r2SCAN run on calcium rhodium antimonide (CaRh2Sb) (Fm-3m) finished: ΔEf = -0.53 eV atom⁻¹